formula & case & method & remark & result \\
\hline
dried a-SiO$_2$ with strained, exposed Si atoms and 1.4 free OH groups per nm² & C atom (in C2H4O; bonded to 3 H and C) of reacted MeCHO (inserted into a surface Si-O bond), coverage 0.69 per nm² & HSE06 ΔSCF on r2SCAN+rVV10 geometries & its lab check passed, but had no case like this; one small patch, and a learned potential made the glass; the surface is metastable, as it has a lower form; other products may be lower & C 1s binding energy (referenced to the vacuum level of the adsorbate-free surface, calibrated to one measured line) 290.45 eV \\
clean Ru(0001) surface & C atom (in CH3; bonded to 3 H, and to 3 Ru of the surface) of reacted Pt(MeCp)Me3 (split into C2H6Pt (on Ru), C6H7 (on Ru) and CH3 (on Ru)), coverage 0.99 per nm² & r2SCAN ΔSCF on r2SCAN+rVV10 geometries & its lab check passed, but had no case like this; other products may be lower & C 1s binding energy (referenced to the Fermi level, calibrated to one measured line) 284.21 eV \\
Si(100)-(2×1), with one H on each dimer atom & C atom (in C6H18N3Ti; bonded to 3 H and N; one of 6 alike) of the adsorbed product of the step Si-H* + Ti(NMe2)4 → Si-Ti(NMe2)3* + HNMe2, coverage 0.85 per nm² & HSE06 ΔSCF on r2SCAN+rVV10 geometries & its lab check passed, but had no case like this; the product may have lower forms & C 1s binding energy (referenced to the vacuum level of the adsorbate-free surface, calibrated to one measured line) 290.93 eV \\
amorphous Al2O3 with 7.2 F per nm² & C atom (bonded to 2 O and C) of intact adsorbed acetic acid, coverage 0.90 per nm² & PBEsol ΔSCF on r2SCAN+rVV10 geometries & its lab check passed, but had no case like this; one small patch, and a learned potential made the glass; the surface is metastable, as it has a lower form; less sure, as electrons probably drifted into a level that the hole pulls down & C 1s binding energy (referenced to the vacuum level of the adsorbate-free surface, calibrated to one measured line) 296.42 eV \\
hydroxylated m-HfO$_2$(-111) slab with 2.3 singly coordinated and 2.3 bridge-bonded OH groups per nm² of surface & C atom (bonded to H, O and C, and to O of the surface) of intact adsorbed MeCHO, coverage 0.76 per nm² & r2SCAN ΔSCF on r2SCAN+rVV10 geometries & its lab check passed, but had no case like this; a bond of the surface opens & C 1s binding energy (referenced to the vacuum level of the adsorbate-free surface, calibrated to one measured line) 292.42 eV \\